Formula & Symmetry & Functional & Result \\
\hline
orthorhombic Li7Ge2 & No. 65 & r2SCAN meta-GGA & nearest neighbours (Li–Li) 2.53 Å; nearest neighbours (Li–Ge) 2.65 Å \\
MnRhPtAl & I-4m2 & r2SCAN meta-GGA & bulk modulus 198 GPa \\
La2MgIn & Fm-3m & r2SCAN meta-GGA & absorption of a small sphere in water (400 to 700 nm) 16 μm²/μm³; absorption of a small sphere in water (700 to 1350 nm) 4.4 μm²/μm³ \\
orthorhombic Au5Ag2Pt & No. 55 & r2SCAN meta-GGA & resistivity times mean free path along worst axis 13.0 ×10⁻¹⁶ Ω m² \\
NbW4Cr & P4/mmm & r2SCAN meta-GGA & nearest neighbours (W–Cr) 2.67 Å; nearest neighbours (W–W) 2.72 Å; nearest neighbours (Nb–W) 2.77 Å \\
YInSi & Cmcm & r2SCAN meta-GGA & calculated band gap 0.0 eV \\
monoclinic SnLaLiTe3 & No. 11 & r2SCAN+rVV10 & energy above hull 64 meV/atom; cohesive energy 3.92 eV/atom; density 5.66 g/cm³; formation energy with spin-orbit coupling -1.102 eV/atom \\
C15H18ClF2NO & C2 & r2SCAN+rVV10 & electron effective mass 4.20 electron masses \\
BaMgSi & Pnma & r2SCAN meta-GGA & distance to the next valence band 0.00 eV \\
triclinic C12H14CdN4O6 & No. 2 & r2SCAN+rVV10 & electrons per atom (filled shells, Cd 4d) 10; band centre from the valence band top (filled shells, Cd 4d) -5.87 eV; electrons per atom (filled shells, C 2p) 2.6; band centre from the valence band top (filled shells, C 2p) -5.08 eV; electrons per atom (filled shells, O 2p) 4.9; band centre from the valence band top (filled shells, O 2p) -2.94 eV \\
tetragonal Ga5Ag3Ba2 & No. 115 & r2SCAN meta-GGA & width of hyperbolic range 0.00 eV; mean interband ε2 from 800 to 2500 nm 34 \\
tetragonal In2Ag2La & No. 139 & r2SCAN meta-GGA & nearest neighbours (Ag–Ag) 2.66 Å; nearest neighbours (Ag–In) 2.81 Å; nearest neighbours (La–Ag) 3.45 Å \\
CrMnFeGe & F-43m & r2SCAN meta-GGA & wavelength (dip in reflectance) 460 nm; reflectance (dip in reflectance) 49 % \\
rhombohedral Np3PaRb4Te8 & No. 166 & r2SCAN+rVV10 & magnetisation 0.27 T; spin polarisation at Fermi level 100 % \\
Ba8Pd5Au & I-4 & r2SCAN meta-GGA & shear modulus 10.7 GPa; Young's modulus 28.2 GPa; Poisson ratio 0.32; density 6.33 g/cm³; hydrostatic bulk modulus 26.3 GPa; universal anisotropy index 0.74 \\
hexagonal AlHf4C2S & No. 187 & r2SCAN meta-GGA & unscreened plasma energy of free electrons 3.17 eV; least unscreened plasma energy over polarisations 1.91 eV; lowest plasmon 20.18 eV; sunlight absorbed by an opaque piece 49 %; daylight through a 10 nm film 32 %; width of hyperbolic range 0.00 eV \\